HSE12s predicts that the La₂Ca₄As₃O₂ (1 0 1) surface (space group I4/mmm) (film 13.3 angstroms in thickness) has an electronic density of states near the Fermi level (within about 0.2 eV) of 0.290 states/eV per atom.

GAM gives the (001) surface of NiAu2Sn4 (space group C2/m) (11.5 Å film) an electronic density of states near the Fermi level (within about 0.2 eV) of 0.445 states/eV per atom.

rev-vdW-DF2 gives a (101)-oriented film of Cu₄Ni₂Y (about 8 Å thick, orientation given in the ordered crystal's axes, with gold in place of the outermost copper) an electronic density of states near the Fermi level (within about 0.2 eV) of 0.647 states/eV per atom.

r2SCAN gives the (11-20) surface of YAu2In (space group P63/mmc) (9.4 Å film) an electronic density of states near the Fermi level (within about 0.2 eV) of 0.591 states/eV per atom.

LDA predicts that the In₂AgNi₂ (112̄0) surface (space group P3m1) (film 8.6 angstroms in thickness) (remark: doubtful) has an electronic density of states near the Fermi level (within about 0.2 eV) of 0.642 states/eV per atom.

LDA predicts that the GaMn₄C₂As (112̄0) surface (space group P6̄m2) (film 4.4 angstroms in thickness) has an electronic density of states near the Fermi level (within about 0.2 eV) of 0.781 states/eV per atom, a spin polarization near EF of -22.94 % and a largest atomic spin magnetic moment of 2.570 μB.

AM05 predicts that a (0001)-oriented film of Bi₃Mn₂ (roughly 9 Å in thickness, outermost Mn sites occupied by Re) has an electronic density of states near the Fermi level (within about 0.2 eV) of 0.776 states/eV per atom, a spin polarization near EF of -17.04 % and a largest atomic spin magnetic moment of 3.224 μB.

PBEsol gives the Ni₂Co₅Rh (1 0 0) surface (space group Pmmn) (film 4.0 angstroms in thickness) an electronic density of states near the Fermi level (within about 0.2 eV) of 1.129 states/eV per atom and a largest atomic spin magnetic moment of 1.869 μB.

r2SCAN+rVV10 gives the IrRu₃Hf₄ (1 0 0) surface (space group I4/mmm) (film 11.4 angstroms in thickness) an electronic density of states near the Fermi level (within about 0.2 eV) of 0.483 states/eV per atom.

PBEsol predicts that the AlAu₂Hf (101̄0) surface (space group P6₃/mmc) (film 3.8 angstroms in thickness) has an electronic density of states near the Fermi level (within about 0.2 eV) of 1.089 states/eV per atom.

HSE06 predicts that the CuNiYSi₂ (1 0 0) surface (space group I4̄m2) (film 11.8 angstroms in thickness) has an electronic density of states near the Fermi level (within about 0.2 eV) of 0.393 states/eV per atom.

PBEsol predicts that the Nb₂Ta₂CN (112̄0) surface (space group P3m1) (film 6.2 angstroms in thickness) has an electronic density of states near the Fermi level (within about 0.2 eV) of 0.755 states/eV per atom.

HSE06 gives the rutile MoO₂ (1 1 0) surface (film 6.5 angstroms in thickness) an electronic density of states near the Fermi level (within about 0.2 eV) of 0.072 states/eV per atom, a spin polarization near EF of 100 % and a largest atomic spin magnetic moment of 1.316 μB.

HSEsol predicts that the ordered Zr₀.₅Ti₀.₅Si₂ (0 1 0) surface (space group P1̄) (film 5.0 angstroms in thickness) has an electronic density of states near the Fermi level (within about 0.2 eV) of 0.227 states/eV per atom.

WC predicts that the BiIn₂Te (0 0 1) surface (space group Cmcm) (film 6.1 angstroms in thickness) (remark: doubtful) has an electronic density of states near the Fermi level (within about 0.2 eV) of 0.414 states/eV per atom.

r2SCAN gives the Bi₂La₃Te (112̄0) surface (space group P3̄m1) (film 6.9 angstroms in thickness) an electronic density of states near the Fermi level (within about 0.2 eV) of 0.487 states/eV per atom.